Calculated properties

CoFe2YC [P4/mmm]
functional: PBEsol
lattice constant a: 3.868 Å
lattice constant c: 3.880 Å
density: 7.768 g/cm³
mean distance to the nearest neighbour: 2.095 Å
mean distance from Fe to its 2 nearest neighbours: 1.934 Å

SrTeO4(001) surface [P2/c], 10.6-Å-thick slab
functional: BEEF-vdW
surface energy: 0.61 J/m2

HgZn3S4 [P63mc]
functional: r²SCAN
density: 5.184 g/cm³
mean distance to the nearest neighbour: 2.364 Å
lattice constant a: 7.782 Å
lattice constant c: 6.412 Å
mean distance from Zn to its 4 nearest neighbours: 2.343 Å
mean distance from Hg to its 4 nearest neighbours: 2.545 Å

Ti5Co6Zn [Immm]
functional: PBEsol+DMFT
largest lasting moment of a d shell in the paramagnet: 0.358 μB
largest instantaneous moment of a d shell: 1.624 μB
mass enhancement of the quasiparticles: 1.532

Sn4Tl4Ca4LiNa3 [P-43m]
functional: HSE06
remark: doubtful: the k-mesh, or the interpolation on it, may be too coarse
energy of mixing from NaCaTlSn and LiCaTlSn in the F-43m structure: -3.634 meV/atom

TaZrC2(010) surface [Pmmn], 9.1-Å-thick slab
functional: r²SCAN+rVV10
work function: 3.53 eV

NbLaCaBaO6 [Cm]
functional: BLYP
calculated band gap: 3.48 eV

AlIn6P7 [R3m], Zn_In (site 4 of 6), 5.56% Zn-doped
functional: PBEsol+D3(BJ)
calculated widest gap near the Fermi level: 0.818 eV
calculated gap between filled and empty levels: 0.000 eV